DFT results

LAK ΔSCF on r2SCAN geometries run on amorphous InGaZnO4, In atom (neighbours O at 2.12, 2.13, 2.16, 2.35 and 2.48 Å; H at 1.88 Å; nearest metal Ga at 3.08 Å; 1.88 Å from the defect) at interstitial H (charge -1; as H on metal; nearest metals In at 1.9 Å, Ga at 2.0 Å, Zn at 2.6 Å, Ga at 3.1 Å and Zn at 3.4 Å) (remark: not checked against measurements; a learned potential made the glass; usually not the lowest form at this charge; without the cell's charged background, about 0.2 eV higher per unit of positive charge) finished: core-electron binding energy shift ΔCEBE of In 3d from the In mean in the defect-free film = -0.04 eV